Formula, System, Theory, Remark, Result
a free-standing (001) film of 7 cation layers cut from monoclinic (P21/c) HfO2, bare, r²SCAN+rVV10, not checked against measurements; the k-mesh can miss a band edge, ionisation energy (mean of both faces) 7.39 eV; electron affinity (mean of both faces) 3.21 eV; computed band gap (counting any surface states) 4.2 eV
a free-standing (100) film of 6 cation layers cut from non-polar orthorhombic (Pbcn) Hf0.5Zr0.5O2, "indexed on a 4.9 × 5.7 × 5.2 Å cell, Hf and Zr in alternate planes, with 2 H2O taken up on each face per 30 Å² cell", HSE06 on r²SCAN+rVV10 geometries, this method missed its lab check; sensitive to the arrangement of H; the k-mesh can miss a band edge, "ionisation energy (from the bulk band edge, mean of both faces) 8.29 eV"
free-standing wurtzite (P6_3mc) AlN(10-10) slab with 6 cation layers, "cell: 2×1, cell area: 31 Å², H2O uptake: 3 per face per cell", r²SCAN+rVV10, not checked against measurements; some molecules are loosely bound and turn easily; sensitive to the arrangement of H; the k-mesh can miss a band edge, ionisation energy (mean of both faces) 5.37 eV; electron affinity (mean of both faces) 1.63 eV; computed band gap (counting any surface states) 3.7 eV
isolated slab with 6 metal-atom layers built from bulk ferroelectric Pca21 ZrO2 in the (010) orientation, "polar c axis, 1 O adsorbed as peroxide per 27 Å² cell on each surface", HSE06 on r²SCAN+rVV10 geometries, not checked against measurements; the k-mesh can miss a band edge, ionisation energy (mean of both faces) 8.04 eV; electron affinity (mean of both faces) 3.04 eV; computed band gap (counting any surface states) 5.0 eV